Computed values

compound  symmetry  functional  result
ZnBaGeSe4  Ama2, No. 40  r2SCAN+rVV10  electron effective mass along the a axis 0.41 m_e; electron effective mass along b 0.42 m_e; electron m* (∥ c) 0.46 m_e
SrCrSn(PO4)3  R-3  r2SCAN+U  dNN(P–O) 1.52 Å; dNN(Cr–O) 1.97 Å; dNN(Sn–O) 2.00 Å; dNN(Sr–O) 2.54 Å
C14H8Fe2N2O8Se2  P21, No. 4  r2SCAN+rVV10  2p orbital population per C atom (occupied states) 2.5; C 2p-band center vs. VBM (occupied states) -5.74 eV; 2p orbital population per O atom (occupied states) 4.4; O 2p-band center vs. VBM (occupied states) -5.94 eV; 4p orbital population per Se atom (occupied states) 4.1; Se 4p-band center vs. VBM (occupied states) -2.65 eV
ReHfSi  P-62m, No. 189  DFT-r2SCAN  400–700 nm absorption cross section per volume of a sphere in water in the small-particle limit 6.7 μm²/μm³; 700–1350 nm absorption cross section per volume of a sphere in water in the small-particle limit 2.5 μm²/μm³
Bi3YbSr2Na3  Amm2, No. 38  r2SCAN+rVV10  DOS-weighted average of E − EF over occupied Bi 6p states -2.45 eV
Fe2Ni3Pd4  C2/m  DFT-r2SCAN  net magnetic moment μ 1.10 μB per atom
manganese thiogallate (MnGa2S4)  Pm, No. 6  DFT-r2SCAN  largest spin magnetic moment in an atom-centered sphere 4.14 Bohr magnetons
GaLa2Si2  Immm, No. 71  DFT-r2SCAN  real part of the dielectric function at 633 nm 0.51; imaginary part of the dielectric function at 633 nm 26
Ag4PdLa  F-43m, No. 216  DFT-r2SCAN  real part of the dielectric function at 633 nm -5.0; imaginary part of the dielectric function at 633 nm 11
EuRb2CsF6  C2/m, No. 12  DFT-HSE06  theoretical minimum direct band gap 5.23 eV
C12H7BrN2O2S  P-1  r2SCAN+SOC  valence-band spin splitting Δv 0.00 meV; valence-band spin-splitting coefficient α 0.00 eV Å; conduction-band spin splitting Δc 0.00 meV; conduction-band spin-splitting coefficient α 0.00 eV Å
Zn4YCa  Immm, No. 71  DFT-r2SCAN  unscreened Drude plasma energy 4.74 eV; minimum unscreened plasma energy over polarizations 4.30 eV; lowest-energy plasmon 12.44 eV; localised surface plasmon Q factor (−ε1/ε2) for 633 nm light 1.2; fraction of incident sunlight absorbed by an opaque specimen 29 %; visible transmittance T_vis at a film thickness of 10 nm 43 %